{"compound": "Ga2PBi", "space_group": "I-42d", "method": "mBEEF", "remark": "doubtful: it includes the strain energy of another functional's geometry", "E_f [eV atom⁻¹]": -0.17}
{"compound": "Be₂Ti", "space_group": "P6/mmm", "method": "DFT-PBEsol", "E_f [eV atom⁻¹]": -0.14}
{"compound": "KMgCuSe2", "space_group": "P2/c", "method": "MACE-MPA-0 (machine-learned potential)", "E_f [eV atom⁻¹]": -0.92}
{"compound": "AsPO₄", "space_group": "Cmcm", "method": "SevenNet-l3i5 (machine-learned potential)", "E_f [eV atom⁻¹]": -1.69}
{"compound": "Ag2Pb2S3", "space_group": "C2/m", "method": "DFT-HSE06", "E_f [eV atom⁻¹]": -0.35}
{"compound": "MnPd₂Sn", "space_group": "Fm3̄m", "method": "DFT-r2SCAN", "E_f [eV atom⁻¹]": -0.54}
{"compound": "Ba₂ZnGe", "space_group": "R3m", "method": "BEEF-vdW", "E_f [eV atom⁻¹]": -0.38}
{"compound": "HfTaGa", "space_group": "P4/nmm", "method": "SevenNet-l3i5 (machine-learned potential)", "E_f [eV atom⁻¹]": -0.33}